Q: What does r²SCAN give for a Li_Ag center in Ag2SeO4 (#70) (1 in every 8 substituted)?
A: The substitution energy E_sub is -3.24 eV.

Q: What does HSE06+D3(BJ) give for a 2D slab of TaSn2S4Se2 (#12) (1-layer slab)?
A: The calculated band gap is 0.00 eV.

Q: What does GGA-PBEsol give for a Zn_Pt center (next to 4 Fe and 8 Pd) in Fe-Pt-Pd compound Fe3Pt2Pd3 (#115) (25% Zn-doped)?
A: The a-axis lattice constant is 3.770 angstrom, the c-axis length is 7.651 angstrom, the average bond length at the dopant site (12 nearest neighbors) is 2.691 angstrom and the per-atom volume change ΔV/V_0 is -0.829 %.

Q: What does MACE-MPA-0 (machine-learned potential) give for the Ca-Cu-Au-Al compound CaCu2Au2Al8 (#12)?
A: The compression modulus is 102 GPa.

Q: What does HISS give for the (11-20) facet of La-Co compound LaCo2 (#191) (5.8 Å thin film) (remark: doubtful: the cells may be in different spin or electronic states, so their differences needn't come from the stated change)?
A: The density of states within about 0.2 eV of the Fermi energy is 0.390 states/eV per atom, the spin polarization near E_F is 7.25 % and the maximum spin magnetic moment on a single atom is 1.913 μB.

Q: What does r2SCAN+D3(BJ)+SOC give for the Mg-Y-Sc compound MgYSc4 (#123)?
A: The density of states within about 0.2 eV of the Fermi energy is 1.544 states/eV per atom.

Q: What does r²SCAN give for CsRb3Li2Sb2 (cesium rubidium lithium antimonide) (#6)?
A: The median energy of optical excitations is 3.159 eV and the formation energy referenced to the Cmcm phases of Cs2LiSb and Rb2LiSb is 2.987 meV/atom.

Q: What does r2SCAN+rVV10 give for a Ni_Pt center in A15 Nb3Pt (#223) (1 in every 8 substituted)?
A: The density of states within about 0.4 eV of the Fermi energy is 1.042 states/eV per atom.

Q: What does r2SCAN+SOC give for BaPt2Ga2 (I4/mmm)?
A: The density of states within about 0.4 eV of the Fermi energy is 0.508 states/eV per atom.

Task: estimate the HSE06@PBE result for a 2D slab of Ge2Sb2Se5 (#164) (2L).
Answer: calculated band gap 0.55 eV

Task: estimate the HSE06 result for the (101) surface of Sc2RuZn2 (I4/mmm) (12.6 Å film).
Answer: vacuum work function 3.09 eV

Task: estimate the HSEsol result for the (101) facet of Rh-Ni compound Rh4Ni (#87) (9.4 Å thin film).
Answer: density of states within about 0.2 eV of the Fermi energy 0.914 states/eV per atom

Q: What does GGA-PBEsol give for CoPdCuSn (P3m1)?
A: The E_form is 0.18 eV/atom.

Q: What does MS-B86bl give for a Zn_V center in TaVO5 (tantalum vanadium oxide) (#62) (1 in every 4 substituted) (remark: doubtful: it includes the strain energy of another functional's geometry)?
A: The substitution energy E_sub is 9.33 eV.

Task: estimate the GGA-PBEsol result for the (100) facet of Ta-Mo compound Ta3Mo (#11) (10.6 Å thin film).
Answer: surface formation energy 3.12 J/m2

Task: estimate the LDA result for a Ge_Si center in Pd2Si (palladium silicide) (#129) (1 in every 8 substituted).
Answer: density of states within about 0.4 eV of the Fermi energy 0.191 states/eV per atom

Task: estimate the r²SCAN result for a Br_S center in ZrS (zirconium sulfide) (#129) (1 in every 16 substituted).
Answer: a-axis lattice constant 3.600 angstrom, c-axis length 5.637 angstrom, average bond length at the dopant site (6 nearest neighbors) 2.855 angstrom and per-atom volume change ΔV/V_0 1.494 %

Q: What does HSE06 give for a S_O center (site 2 of 5) in monoclinic Lu2O3 (#12) (1 in every 18 substituted)?
A: The a-axis lattice constant is 14.02 angstrom, the unit cell dimension b is 3.427 angstrom, the c-axis length is 8.624 angstrom, the average bond length at the dopant site (4 nearest neighbors) is 2.538 angstrom and the per-atom volume change ΔV/V_0 is 4.169 %.

Task: estimate the r²SCAN result for Ta2NbW3 (Cmmm).
Answer: density of states within about 0.4 eV of the Fermi energy 0.734 states/eV per atom

Task: estimate the HSE06 result for the (010) surface of PdAg5 (Cmmm) (12.0 Å film).
Answer: density of states within about 0.2 eV of the Fermi energy 0.213 states/eV per atom

Task: estimate the r²SCAN result for a (001) film of LaCoGe2 (about 8 Å thick, with Fe for the outermost Co) (remark: doubtful).
Answer: vacuum work function 3.74 eV

Task: estimate the r²SCAN result for the Mg-La-Au-Zn compound MgLaAu2Zn2 (#164).
Answer: volume 20.5 Å³ per atom

Task: estimate the mBEEF result for Zr6N6Te2S (#162) (remark: doubtful: it includes the strain energy of another functional's geometry).
Answer: E_form -1.66 eV/atom

Task: estimate the r²SCAN result for a (11-20)-oriented YTlSeTe surface (#187) (4.2 Å thin film).
Answer: E_vac − E_CBM 3.08 eV

Task: estimate the LDA result for In2Ge2O7 (Fd-3m) (remark: doubtful: it includes the strain energy of another functional's geometry).
Answer: E_form -2.05 eV/atom

Q: What does HSE06 give for the (100) facet of Fr2SnI4 (francium tin iodide) (#139) (15.3 Å thin film)?
A: The E_vac − E_VBM is 5.00 eV.

Task: estimate the r²SCAN result for a Cd_Ga center in Nb-Cr-Ga compound Nb6CrGa2 (#157) (1 in every 6 substituted).
Answer: substitution energy E_sub 2.16 eV

Q: What does PET-MAD-S 1.6 (machine-learned potential) give for a V_Sb× center in Sc5Si2Sb (#69) (32-atom host supercell, chemical potentials taken from the elemental phases)?
A: The energy of formation is 4.06 eV.

Task: estimate the HSE06+D3 result for a 2D slab of ScClI2 (#12) (2L).
Answer: calculated minimum direct band gap 3.433 eV

Task: estimate the r2SCAN50 result for Al2V2O7 (C2/c).
Answer: calculated ε(lowest unoccupied) − ε(highest occupied) 6.800 eV and maximum spin magnetic moment on a single atom 0.838 μB

Q: What does GGA-PBEsol give for Cu substituting for Ag in Pd5Au4Ag2 (P-1) (1 in 6)?
A: The substitution energy E_sub is 0.06 eV.

Q: What does MACE-MPA-0 (machine-learned potential) give for PdNiGe2 (palladium nickel germanide) (#11)?
A: The lowest optical phonon frequency at Γ (imaginary shown as negative) is 81.99 cm⁻¹.